Calculations on RbCsP2O5 in P1 with DFT (PBEsol) (remark: doubtful) yield an electron effective mass m* of 3.76 mₑ.